[ωB97M-V//ωB97X-D3(BJ)] breakup of the free negative ion AlH(SiH3)⁻ into Al(SiH3)⁻ and H fragments (remark: not checked against measurements): fragmentation energy at 0 K = 3.04 eV
[ωB97M-V//ωB97X-D3(BJ)] gas-phase fragmentation [InCl2(NiPr2)]⁺ → [InCl2]⁺ + NiPr2 (remark: not checked against measurements): fragmentation energy at 0 K = 2.96 eV